Computed values

| Crystal | Symmetry | System | Theory | Remark | Calculated energy band gap [eV] | experimental value |
|---|---|---|---|---|---|---|
| ScB₃O₆ | C2, no. 5 | - | PBE | doubtful | 4.23 | - |
| ordered Hf₀.₇₅Zr₀.₂₅O₂ | P4̄m2, no. 115 | (100)-plane biaxial strain: -2% | HSE06@PBE | - | 6.33 | - |
| InGaO₃ | R3̄, no. 148 | uniaxial strain ∥ [112̄0]: -4.5% | GLLB-SC | - | 3.37 | unstrained InGaO3 (β-Ga2O3 type, C2/m): band gap 3.3 eV (approximate) |
| ordered Ta₀.₂Nb₀.₈N | C2/m, no. 12 | - | r2SCAN | - | 0.00 | - |
| MgGeO₂ | P4mm, no. 99 | under 1.5 GPa pressure | HSE06@PBE | - | 2.22 | - |
| Hg₃S₂Te | I4̄m2, no. 119 | - | WC | - | 0.00 | - |
| Pb₂Bi₂Te₅ | P3̄m1, no. 164 | - | HSE06 | - | 0.00 | - |
| ordered Ge₀.₅Si₀.₅O₂ | P2₁, no. 4 | (001)-plane biaxial strain: -0.8% | revPBE+D3(BJ) | - | 4.30 | - |
| PdPBr | P2₁2₁2₁, no. 19 | (100)-plane biaxial strain: -0.5% | PBE | - | 0.15 | - |
| GeSi4 | Cm | +0.5% biaxial strain in the (100) plane | PBE | - | 0.54 | Si0.8Ge0.2 (alloy, amorphous): optical gap 1.62 eV (film, hydrogenated (a-Si1-xGex:H), glow discharge) |
| Al₂O₃ | R3m, no. 160 | uniaxial strain ∥ [0001]: +2.4% | HSE06@PBE | - | 5.93 | unstrained Al2O3 (phase not stated): band gap 8.7 eV |
| hawleyite (CdS) | - | - | GW (G₀W₀@PBE) | - | 1.89 | band gap 2.42 eV (sphalerite, 298 K) |